DFT results

Crystal; Theory; Remark; Result
Pm-3m HoMg(100) on Fm-3m ErAs(100); r²SCAN+rVV10; -; "work of separation 1.60 J/m²; shortest distance across 2.83 Å; contact potential -1.04 eV"
InxAl1−xP (x = 0.3125)/Si1−xGex (x = 0.875) heterojunction on Ge(110); HSE06+SOC; -; "hole barrier from the first layer into the second -1.351 eV; theoretical first layer's gap 2.173 eV; theoretical second layer's gap 0.767 eV"
ferroelectric orthorhombic HfO2(210)/Ti(0001); r²SCAN+rVV10; "an idealized interface; this method failed its lab check"; "inverse interface capacitance with relaxed ions -0.8 m²/F; added equivalent oxide thickness with relaxed ions -0.3 Å"
Fe(110)/Zr3GeO8(103); r²SCAN+rVV10; this method failed a lab check: work of separation; work of separation 2.30 J/m²
interface between amorphous Sc0.8Ti0.2O1.6 and GaN; r²SCAN with hybrid band edges; "a learned potential made the glass; this method failed a lab check: barrier for electrons"; electron barrier 1.505 eV
Tl(0001)/BaS(100); r²SCAN+rVV10; -; "shortest distance across 3.02 Å; interface dipole 0.99 eV"
Zr3AlN(001)/CaP(10-10); r²SCAN+rVV10; this method failed a lab check: work of separation; work of separation 1.95 J/m²
Zr3Ga2 on Ge(111); r²SCAN with HSE06 band edges; this method failed its lab check; "electron barrier 0.56 eV; hole barrier 0.10 eV"